First-principles data

We ran r²SCAN+rVV10 on Nb adatom on free-standing O-doped 1H-WSe₂ monolayer (one upper-face Se replaced by O) (adsorbed from above) and found that its Bader charge of Nb is 1.10 e, its Hirshfeld moment of Nb is 1.93 μB, its net spin moment is 3 μB, its shortest Nb-O distance is 2.08 Å, its shortest Nb-Se distance is 2.43 Å and its shortest Nb-W distance is 2.71 Å. We ran DFT (r2SCAN) on one excess Nb atom in VN (P6̄m2) (V-site kick-out, with the displaced V kept in the cell) and found that its Bader charge of Nb is 1.80 e, its magnetic moment of Nb is 0 μB, its relaxation volume is 24.5 Å³, its shortest Nb-N distance is 2.09 Å and its shortest Nb-V distance is 2.67 Å. We ran DFT (r2SCAN) on an Nb atom inserted into amorphous Si₃N₄ (defect charge 0, ensemble average over cells) (remark: a learned potential made the glass; an electronic state is unsure) and found that its Bader charge of Nb (at the transition state of migration) is 1.51 e, its net spin moment (at the transition state of migration) is 1 μB, its distance from Nb to its nearest atom (at the transition state of migration) is 2.02 Å and its strain energy of the glass (at the transition state of migration) is 7.55 eV. When niobium hopping between interstitial positions in W₂C (P3̄1m) is calculated with DFT (r2SCAN), the Bader charge of Nb (in the lowest state) is 1.36 e, the magnetic moment of Nb (in the lowest state) is 0 μB, the relaxation volume (in the lowest state) is 18.9 Å³, the shortest Nb-C distance (in the lowest state) is 2.15 Å and the shortest Nb-W distance (in the lowest state) is 2.75 Å. When one excess Nb atom in IrSi (Pnma) (Ir-site kick-out, with the displaced Ir kept in the cell) is calculated with DFT (r2SCAN), the Bader charge of Nb is 1.54 e, the magnetic moment of Nb is 0 μB, the relaxation volume is 25.5 Å³, the shortest Nb-Ir distance is 2.63 Å and the shortest Nb-Si distance is 2.65 Å. When niobium diffusion via vacancies in RuAl (Pm3̄m) (occupying the Al lattice site, associated with a missing Al atom) is calculated with DFT (r2SCAN), the Bader charge of Nb (at the transition state) is 1.29 e, the magnetic moment of Nb (at the transition state) is 0 μB, the relaxation volume (at the transition state) is 4.5 Å³ and the shortest Nb-Ru distance (at the transition state) is 2.39 Å.